Q: What does r2SCAN with semicore states give for an O atom (bonded to 3 In and 1 Ga at 2.11 to 2.25 Å) in amorphous InGaZnO4 (defect-free, quenched sample 3) (remark: such values missed their lab check; a learned potential made the glass)?
A: The quadrupole coupling C_Q of ¹⁷O is -2.28 MHz.